First-principles data

Compound & Symmetry & Theory & Result \\
\hline
BeHfTe & Cmcm, No. 63 & anisotropic Eliashberg theory in r²SCAN & superconducting temperature by anisotropic Eliashberg theory in r2SCAN 0.0 K \\
AlNaTe$_{2}$ & Ibam, No. 72 & a fit to the RPA's screening (on r²SCAN's bands) & inverse range of the screening 1.13 Å⁻¹ \\